{"formula": "Co2La5Te", "sg": "#140", "xc": "DFT-r2SCAN", "electrons per atom (filled shells, Te 5s)": 1.6, "band centre from the Fermi level (filled shells, Te 5s) [eV]": -12.04, "electrons per atom (filled shells, Te 5p)": 4.4, "band centre from the Fermi level (filled shells, Te 5p) [eV]": -3.93}
{"formula": "BLiO3Yb", "sg": "#14", "xc": "DFT-r2SCAN", "quadrupole coupling size (B) [MHz]": 2.52, "highest NQR line (B) [MHz]": 1.26}